Computed values

Compound, Symmetry, System, Functional, Volume [A^3/atom]
Zr3CN2, P-3m1, -, DFT (r2SCAN), 12.4
GaSnSb, P-3m1, -3% uniaxial strain along [1-100], hybrid DFT (HSE06), 30.8
Cd₅STe₄, I4̄, -, DFT (r2SCAN), 33.0
C₂BiO₃, C2/m, -, r2SCAN+D3(BJ), 13.7
AuNa₃Se₂, R3̄c, -, DFT (r2SCAN), 25.8
Os₂TiGe, Fm3̄m, -, DFT-PBEsol, 13.9
BSi₂As, I4̄2d, -, PET-OMAD-S (machine-learned potential), 16.1
AuV₂, C2/m, -, DFT-PBEsol, 14.3